{"formula": "tetragonal Ti2Ge", "sg": "No. 140", "xc": "DFT (r2SCAN)", "heat of formation [eV per atom]": -0.62}
{"formula": "tetragonal TiIr2Cu", "sg": "No. 123", "xc": "PET-OMat-S (machine-learned potential)", "heat of formation [eV per atom]": -0.52}
{"formula": "tetragonal Zr2TaBi", "sg": "No. 123", "xc": "DFT (PBEsol)", "heat of formation [eV per atom]": -0.18}
{"formula": "rhombohedral CsRb2Au3As2", "sg": "No. 166", "xc": "DFT-LDA", "remark": "doubtful: it includes the strain energy of another functional's geometry", "heat of formation [eV per atom]": -0.45}
{"formula": "alpha-iron disilicide", "xc": "DFT (r2SCAN)", "heat of formation [eV per atom]": -0.22, "lab value": "formation enthalpy = -77.8 kJ/mol (tetragonal)"}
{"formula": "monoclinic HfTiO", "sg": "No. 13", "case": "periodic 2/2 multilayer", "xc": "DFT (r2SCAN)", "heat of formation [eV per atom]": -1.93}
{"formula": "monoclinic BaSrEuBi2", "sg": "No. 10", "case": "periodic 1/1 multilayer", "xc": "PET-OMat-S (machine-learned potential)", "heat of formation [eV per atom]": -0.83}
{"formula": "MoWSiGe3", "sg": "Amm2", "case": "1 + 1 superlattice", "xc": "hybrid DFT (HSE06)", "heat of formation [eV per atom]": -0.15}
{"formula": "A15 Mo3Pt", "sg": "No. 223", "xc": "PET-MAD-S 1.6 (machine-learned potential)", "heat of formation [eV per atom]": -0.11}
{"formula": "orthorhombic TaTiRu2", "sg": "No. 51", "case": "periodic 1/1 multilayer", "xc": "hybrid DFT (HSE06)", "remark": "doubtful: it includes the strain energy of another functional's geometry", "heat of formation [eV per atom]": -0.37}
{"formula": "orthorhombic Cu2AgIn", "sg": "No. 59", "xc": "vdW-DF2", "remark": "doubtful: it includes the strain energy of another functional's geometry", "heat of formation [eV per atom]": 0.24}
{"formula": "SnGeSi2C2", "sg": "Pmm2", "case": "2 + 2 superlattice", "xc": "DFT (PBEsol)", "heat of formation [eV per atom]": 0.47}
{"formula": "trigonal LuScCu2Si2", "sg": "No. 164", "case": "periodic 1/1 multilayer", "xc": "DFT (PBEsol)", "heat of formation [eV per atom]": -0.68}
{"formula": "orthorhombic TiNbCo4", "sg": "No. 51", "case": "periodic 2/2 multilayer", "xc": "SevenNet-0 (machine-learned potential)", "heat of formation [eV per atom]": -0.26}
{"formula": "Ti4Ir", "sg": "I4/m", "xc": "DFT-LDA", "remark": "doubtful: it includes the strain energy of another functional's geometry", "heat of formation [eV per atom]": -0.45}
{"formula": "tetragonal MgAgP", "sg": "No. 129", "xc": "PET-OMAD-S (machine-learned potential)", "heat of formation [eV per atom]": -0.31}
{"formula": "NiGe2", "sg": "Pnnm", "xc": "SevenNet-0 (machine-learned potential)", "heat of formation [eV per atom]": -0.18}
{"formula": "Hf2Sc4CuAu", "sg": "Pmmm", "case": "2 + 2 superlattice", "xc": "DFT (PBEsol)", "heat of formation [eV per atom]": -0.24}
{"formula": "rhombohedral SrAsH", "sg": "No. 160", "xc": "DFT (PBEsol)", "heat of formation [eV per atom]": -0.73}
{"formula": "Cu2Al3", "sg": "P-3m1", "xc": "MACE-MPA-0 (machine-learned potential)", "heat of formation [eV per atom]": -0.17}
{"formula": "chalcopyrite MgSiAs2", "sg": "I-42d", "xc": "hybrid DFT (HSE06)", "heat of formation [eV per atom]": -0.41}
{"formula": "Hg2SnGeP4", "sg": "I-4", "xc": "DFT (PBEsol)", "heat of formation [eV per atom]": 0.01}
{"formula": "LaAgO2", "sg": "P2/c", "xc": "DFT (r2SCAN)", "heat of formation [eV per atom]": -2.42}
{"formula": "rhombohedral silver indium disulfide (AgInS2)", "sg": "No. 160", "xc": "MACE-MPA-0 (machine-learned potential)", "heat of formation [eV per atom]": -0.35}
{"formula": "trigonal KNaCu2TeSe", "sg": "No. 164", "case": "periodic 2/2 multilayer", "xc": "hybrid DFT (HSE06)", "heat of formation [eV per atom]": -0.75}
{"formula": "rhombohedral V3Cr3Sn2", "sg": "No. 148", "case": "periodic 2/2 multilayer", "xc": "r2SCAN+rVV10", "heat of formation [eV per atom]": 0.11}
{"formula": "trigonal Ba2Ag2BiSb", "sg": "No. 164", "case": "periodic 2/2 multilayer", "xc": "PET-MAD-S 1.6 (machine-learned potential)", "heat of formation [eV per atom]": -0.88}
{"formula": "monoclinic TaPd5", "sg": "No. 12", "xc": "OFR2", "remark": "doubtful: it includes the strain energy of another functional's geometry", "heat of formation [eV per atom]": -0.40}
{"formula": "orthorhombic LaPdAlGa", "sg": "No. 38", "case": "periodic 1/1 multilayer", "xc": "BLYP", "remark": "doubtful: it includes the strain energy of another functional's geometry", "heat of formation [eV per atom]": -0.75}
{"formula": "cubic Ti3Pt", "sg": "No. 221", "xc": "DFT (r2SCAN)", "heat of formation [eV per atom]": -0.54}
{"formula": "U2CuAuSn2", "sg": "P-6m2", "case": "1 + 1 superlattice", "xc": "MACE-MPA-0 (machine-learned potential)", "heat of formation [eV per atom]": -0.11}
{"formula": "rhombohedral CsRbKCu3AsP", "sg": "No. 160", "case": "periodic 1/1 multilayer", "xc": "hybrid DFT (HSE06)", "heat of formation [eV per atom]": -0.35}